[HSE06] ordered Ga0.25Al0.75P (space group #215), Pt_{Ga} defect, alloy with an ordered atomic arrangement: minimum Pt–P interatomic distance in charge state -2 = 2.35 Å, off-center displacement of Pt (charge state -2) = 0.01 Å
[HSE06 on r²SCAN geometries] amorphous InZnO_x (In/Zn = 1/3), Zn atom (bonded to 4 O; 2.35 Å from the defect) at interstitial H (charge +1; as a hydroxyl; nearest metals Zn at 2.3 Å, Zn at 2.5 Å, In at 2.6 Å, In at 2.9 Å and Zn at 2.9 Å) (remark: such values missed their lab check; a learned potential made the glass; includes a lasting rearrangement of the glass): ⁶⁷Zn C_Q = 25.7 MHz
[ωB97X-D3(BJ)] MoHF4···SiF(CH3)3 product complex formed by gas-phase ligand exchange between MoF5 and SiH(CH3)3, calculated as a doublet: scissile Mo–F bond distance = 2.32 Å, Mo-F Mayer bond order (bond broken by the reaction) = 0.20, scissile Si–H bond distance = 3.36 Å, Si-H Mayer bond order (bond broken by the reaction) = 0.00, r(Mo–H) for the bond made in the reaction = 1.66 Å, Mo-H Mayer bond order (bond formed by the reaction) = 0.96
[RPBE//rev-vdW-DF2] the reaction SiHCl3* → SiHCl2* + Cl* on Si-terminated tetragonal MoSi2(112) precovered with 12.1 O per nm², 1.24 nm² cell (remark: not checked against measurements; the surface itself rearranges; the layer has a lower arrangement that the search missed; may include a further rebuilding of the surface): ΔE_rxn (species adsorbed separately) = 0.29 eV
[r²SCAN+rVV10//rev-vdW-DF2] the reaction Al(CH3)(Cp)* → Al(Cp)* + CH3* on Al-terminated Ni2Al3(10-11) (remark: this method puts whole depositions too far uphill): ΔE_rxn (species adsorbed separately) = -0.33 eV
[r²SCAN+rVV10] single W adatom on a coherently strained Rh bilayer on a substrate of Ru(0001) (remark: not checked against measurements; the slab's magnetism may be an artefact; the added element's arrangement is assumed): activation energy for adatom hopping along the easiest direction = 0.502 eV
[r²SCAN+rVV10] free-standing Hf0.5Zr0.5O2 slab (parent phase: polar orthorhombic Pca21, orientation: (001), cation layers: 6), adsorbate-free, polar axis c, Hf and Zr ordered in alternate layers, +/− faces defined by the as-cleaved polarization (remark: not checked against measurements; the film left that phase as it relaxed, and what it became depends on the search): excess normal force per unit width per face along the 5.04 Å cell edge (positive in tension) = 0.96 N/m, excess stress per surface transverse to the 5.04 Å cell edge (positive values tensile) = 4.57 N/m, magnitude of the shear component of the excess stress per face along the 5.04 Å axis = 5.54 N/m
[RPBE//rev-vdW-DF2] Mo(CH2CHCH2)4 adsorbed on Mo(110) precovered with 9.1 CO per nm², 1.75 nm² cell (remark: the same calculation in rev-vdW-DF2 missed its lab check on clean surfaces; includes a transfer of charge that depends on the cell, and is probably overstated; it binds differently on the clean surface): coverage-induced change in adsorption energy from the clean surface (positive if weaker) = 0.17 eV